Formula	Theory	Computed smallest direct gap [eV]
wurtzite-derived Mg$_2$PN$_3$	DFT-PBEsol	4.334